DFT results

When the Nb<sub>Hf</sub> defect in HfN<sub>4</sub>Ti<sub>2</sub>Zr (space group R-3m) (1 out of 4) is calculated with DFT-r2SCAN, the substitution energy is 1.38 eV.
When the (001) surface plane of N<sub>3</sub>NbZr<sub>3</sub> (space group Cmcm) (d<sub>slab</sub> = 11.5 Å) is calculated with SG4 (remark: doubtful: it includes the strain energy of another functional's geometry), the surface energy is 1.79 J/m2.
We ran N12 on the (11-20) surface plane of InN<sub>2</sub>Sc (space group P3m1) (d<sub>slab</sub> = 5.3 Å) and found that its electron affinity is 3.27 eV.
We ran DFT-r2SCAN on Au<sub>5</sub>BiS<sub>4</sub> (space group P-1) and found that its volume is 23.6 Å³/atom.